r2SCAN run on InGaZnO₄ in the amorphous state, Zn atom (bonded to 4 O at 1.91 to 2.18 Å), defect-free quenched configuration #5 (remark: such values missed their lab check; a learned potential made the glass) finished: ⁶⁷Zn NQCC (C_Q) = 42.7 MHz, electric field gradient asymmetry parameter = 0.20
PBE0-D3(BJ) run on gas-phase reaction MoF4(OH) → MoF3(OH) + F finished: bond dissociation enthalpy (BDE) at 298 K = 412.8 kJ mol⁻¹, entropy of reaction at 298 K and 1 bar = 155 J/(mol K)